First-principles data

DFT-r2SCAN run on WMo in Fd-3m, interstitial Si finished: relaxation volume of one Si interstitial = 21.3 Å3, M_tot(host cell + one Si atom) − M_tot(host cell) = 0.00 Bohr magnetons
DFT-r2SCAN run on rubidium iron phosphide (RbFe2P2) in I4/mmm, silicon interstitial finished: relaxation volume of one Si interstitial = 26.7 Å3, M_tot(host cell + one Si atom) − M_tot(host cell) = 0.00 Bohr magnetons
DFT-r2SCAN run on Hf7SiO16 in P1, silicon self-interstitial finished: relaxation volume of one Si interstitial = 38.6 Å3, M_tot(host cell + one Si atom) − M_tot(host cell) = 2 Bohr magnetons
r2SCAN+U run on barium lanthanum iron oxide (Ba6La2Fe4O15) in Cc, silicon interstitial (remark: with one Fe atom pushed out of its site) finished: relaxation volume of one Si interstitial = 25.5 Å3
r2SCAN+U run on HoY3Fe4Ge8O28 in P1, silicon interstitial (remark: 4f moments left out) finished: relaxation volume of one Si interstitial = 43.0 Å3, M_tot(host cell + one Si atom) − M_tot(host cell) = 2 Bohr magnetons
r2SCAN+rVV10 run on mercury zinc selenide (Hg2ZnSe3) in Cc, silicon interstitial finished: relaxation volume of one Si interstitial = 18.5 Å3, M_tot(host cell + one Si atom) − M_tot(host cell) = 0.00 Bohr magnetons
DFT-r2SCAN run on IrZn15 in P-6m2, interstitial Si finished: relaxation volume of one Si interstitial = 90.0 Å3, M_tot(host cell + one Si atom) − M_tot(host cell) = 0.00 Bohr magnetons
DFT-r2SCAN run on CoNi7Si8 in P-1, interstitial Si (remark: with one Ni atom pushed out of its site) finished: relaxation volume of one Si interstitial = 18.3 Å3
DFT-r2SCAN run on intermetallic Fe4Pt in I4/m, silicon interstitial finished: relaxation volume of one Si interstitial = 23.2 Å3, M_tot(host cell + one Si atom) − M_tot(host cell) = -1.4 Bohr magnetons
DFT-r2SCAN run on Ba5Ga6O14 in Cmc21, interstitial Si finished: relaxation volume of one Si interstitial = 34.5 Å3, M_tot(host cell + one Si atom) − M_tot(host cell) = 0.00 Bohr magnetons
DFT-r2SCAN run on Ru2Ge3 in P-4c2, interstitial Si finished: relaxation volume of one Si interstitial = 9.6 Å3, M_tot(host cell + one Si atom) − M_tot(host cell) = 0.00 Bohr magnetons
DFT-r2SCAN run on Ti7SiN8 in Fm-3m, silicon self-interstitial finished: relaxation volume of one Si interstitial = 21.4 Å3, M_tot(host cell + one Si atom) − M_tot(host cell) = 0.00 Bohr magnetons
DFT-r2SCAN run on intermetallic WCo7 in P-6m2, silicon interstitial (remark: with one W atom pushed out of its site) finished: relaxation volume of one Si interstitial = 23.0 Å3
DFT-r2SCAN run on intermetallic PrMg5 in P6/mmm, silicon interstitial (remark: 4f moments left out) finished: relaxation volume of one Si interstitial = 6.0 Å3, M_tot(host cell + one Si atom) − M_tot(host cell) = 0.00 Bohr magnetons